Simulation summary

DFT-r2SCAN gives Ta₇Ni (space group Pm3̄, cubic) an incompressibility of 205 GPa. DFT-PBEsol predicts that YAg₂Zn (space group C2/c, monoclinic) has an E_f of -0.30 eV/atom. DFT-r2SCAN gives Ce₂PdIn₈ (space group P4/mmm, tetragonal) (pressurized to 4 GPa) a density of states within about 0.4 eV of the Fermi energy of 0.629 states/eV per atom, an electron spin polarization in an energy window around E_F of 36.61 % and a maximum local spin moment of 0.856 μB. AM05 predicts that cubic double perovskite Sr₂AlTaO₆ (+1% [110] uniaxial strain) has a calculated E_g of 3.58 eV. GLLB-SC predicts that ordered Ga₀.₅Al₀.₅N (space group Cm, monoclinic) has a calculated E_g of 4.64 eV. DFT-PBEsol predicts that AuPd4NiSn2 (space group Amm2) has a density of states within about 0.2 eV of the Fermi energy of 0.441 states/eV per atom. MACE-MPA-0 (machine-learned potential) gives La₆BiSbSe₆ (space group Cm, monoclinic) (remark: without LO-TO splitting) an ω_max(Γ) of 172 cm⁻¹. DFT-PBEsol gives FrKScAgCl₆ (space group F4̄3m, cubic) a V/N of 27.2 Å³/atom.